- h-BN-like GaN with 8.33% Dy substitution on the cation sublattice, layers constrained to be planar, no applied stress, one SQS realization with cell contents Ga$_{44}$Dy$_{4}$N$_{48}$: HSE06 on r2SCAN+rVV10 geometries (remark: this method missed its lab check; 4f levels left out) calculated band gap (counting any defect levels) 2.55 eV
- HI* + O* → OH* + I* on an Al/Ni-terminated NiAl(110) slab: rev-vdW-DF2 (remark: not checked against measurements) reaction energy (each species adsorbed separately) -1.18 eV
- gaseous CCl2Br⁻, singlet, anion of: bromodichloromethyl radical: ωB97X-D3(BJ) Hirshfeld charge on the C atom -0.24 e, Hirshfeld charge on each Cl atom -0.24 e, Hirshfeld charge on the Br atom -0.29 e
- gaseous Ir(MeCp), name: (methylcyclopentadienyl)iridium: ωB97X-D3(BJ) shortest Ir-C distance (center to ligand) 2.114 Å, longest Ir-C distance (center to ligand) 2.337 Å
- InGaZnO$_{4}$ (space group P2/m, #10), P substituting for O (P$_{\mathrm{O}}$), cation-ordered structure, O site coordinated by 2 Ga + 2 Zn, average distance 2.03 Å, total magnetic moment 0 μB for q = +1 and 1 μB for q = 0, metastable configuration for q = +1: HISS (remark: one charge is never the lowest (negative U); one vibration describes it poorly; from an extrapolated curve; such values missed their lab check) Huang Rhys factor (charge 0, from the geometry of charge +1) 120
- isolated system of one neutral oxygen atom and one neutral germanium atom, lowest potential curve found, separated-atom asymptote set to zero: scalar-relativistic ωB97M-V (remark: not checked against measurements) interaction energy (1 Å apart) 30.98 eV, interaction energy (1.1 Å apart) 13.88 eV, interaction energy (1.2 Å apart) 3.786 eV, interaction energy (1.3 Å apart) -1.927 eV, interaction energy (1.4 Å apart) -4.952 eV
- In$_{2}$O$_{3}$ (amorphous), O atom (bonded to 3 In at 2.04 to 2.08 Å), melt-quench model no. 3, without defects: r2SCAN with semicore states (remark: such values missed their lab check; a learned potential made the glass) quadrupole coupling C_Q of ¹⁷O 5.64 MHz
- bare Ru(0001) surface, band of the scissor of NH2 bonded to N and Ru (one mode per cell) at the reacting site after the step N2H4 → NHNH2* + H* (N2H4 dissociates at a bond to H), supercell cross-section 1.0 nm²: rev-vdW-DF2 (remark: not checked against measurements; the product may have lower forms) infrared intensity (per cell, field normal to the surface) 17 km/mol
- formation of neutral [SeO(OH)$_{2}$] and H⁺ from the [Se(OH)$_{3}$]⁺ cation in water: ωB97M-V/SMD//B3LYP-D4 with no outer waters and a literature proton hydration energy (remark: this method missed its lab check; the method's mean absolute error on like measurements is 4.1 log units) pKa at 25 °C -8.7, standard Gibbs energy of reaction at 25 °C -49.8 kJ/mol
- Si(100)-(2×1), with one H on each dimer atom, gain peak (mostly the symmetric C-H stretch of CH2 bonded to C and Si) in the infrared difference spectrum (after less before, reacting groups only, field normal to the surface, 20 cm-1 line width) of the step Si-H* + Si(nPr)Cl3 → Si-Si(nPr)Cl2* + HCl, 1.2 nm² cell: r2SCAN+rVV10 (remark: not checked against measurements; this method's intensities are noisy on Si and Ge, and weak ones by twofold or more; the product may have lower forms) infrared intensity gained (per cell, as that of one line of the same height) 9.5 km/mol
- monoclinic HfO$_{2}$ (space group P2$_{1}$/c, #14), C substituting for O (C$_{\mathrm{O}}$), O site with Hf coordination number 3 and average bond distance 2.08 Å, supercell moment 0 μB for charge +4, 1 μB for charge +3, metastable atomic arrangement for charge +3: HISS (remark: it has rearranged away from the named sites; the host also self-traps holes; such values missed their lab check) emission width at 0 K (hole capture at charge +3) 0.67 eV
- amorphous SiO$_{2}$ surface with an OH density of 4.1 nm⁻², (cyclopentadienyl)tris(dimethylamido)hafnium adsorbed on a full inhibitor layer of 2,2,6,6-tetramethyl-3,5-heptanedione (enol) (bound by Hthd + OH* → C11H19O2* + H2O; 1.4 per nm²), simulation cell cross-section 1.45 nm²: transition-state theory on optB88-vdW//r2SCAN+rVV10 (remark: not checked against measurements; one patch of a glass that a learned potential made; the reference layer relaxed to a lower form; the slab has a lower form; with estimated vibrations) Arrhenius activation energy of molecular desorption (250 °C) 1.10 eV, log10 of the rate constant of molecular desorption in s⁻¹ (150 °C) 6.0, log10 of the rate constant of molecular desorption in s⁻¹ (250 °C) 8.5, log10 of the rate constant of molecular desorption in s⁻¹ (350 °C) 10.2